DFT results

r2SCAN predicts that the point defect Ta(Zr) (site 2 of 2) in hexagonal Pt3Zr (sublattice concentration 1/8) has an a-axis length of 5.669 Å, a lattice parameter c of 9.319 Å, a ⟨dNN⟩ (dopant site, 12-fold coordination) of 2.814 Å and a lattice volume change on a per-atom basis of -0.446 %.
r2SCAN gives the point defect Ga(Cd) (site 6 of 7) in Cd7MgSSe7 [No. 156] (sublattice concentration 1/21) an a-axis length of 4.299 Å, a lattice parameter c of 28.03 Å and a lattice volume change on a per-atom basis of -0.213 %.
r2SCAN gives the point defect Sb(S) (site 3 of 6) in Zn2Hg2S3Te [No. 6] (sublattice concentration 1/12) an a-axis length of 7.230 Å, a cell parameter along the b axis of 4.019 Å, a lattice parameter c of 13.77 Å, a ⟨dNN⟩ (dopant site, 4-fold coordination) of 2.652 Å and a lattice volume change on a per-atom basis of 0.800 %.
HSE06+D3 gives PtSn2HfSe8 [No. 8] an a-axis length of 14.21 Å, a cell parameter along the b axis of 3.757 Å, a lattice parameter c of 12.76 Å, a theoretical density of 6.776 g/cm3, an average nearest-neighbor distance of 2.598 Å and a β (conventional cell) of 116.6 degrees.
r2SCAN predicts that Ti5Ga2C3 [R-3m] has an a-axis length of 3.075 Å and a lattice parameter c of 47.40 Å.
r2SCAN gives Rh substituting for Nb in NbO [Pm-3m] (8.33% Rh) an a-axis length of 4.215 Å, a ⟨dNN⟩ (dopant site, 4-fold coordination) of 2.179 Å and a lattice volume change on a per-atom basis of -0.220 %.
HSE06 predicts that the point defect Pd(Mg) (site 1 of 2) in Mg2SiO4 [No. 164] (sublattice concentration 1/8) has an a-axis length of 6.012 Å, a lattice parameter c of 4.773 Å, a ⟨dNN⟩ (dopant site, 6-fold coordination) of 2.276 Å and a lattice volume change on a per-atom basis of 2.174 %.
r2SCAN predicts that the point defect Ga(In) (6-fold site) in In3S4 [No. 141] (sublattice concentration 1/12) has an a-axis length of 7.774 Å, a lattice parameter c of 10.94 Å, a ⟨dNN⟩ (dopant site, 6-fold coordination) of 2.566 Å and a lattice volume change on a per-atom basis of -1.893 %.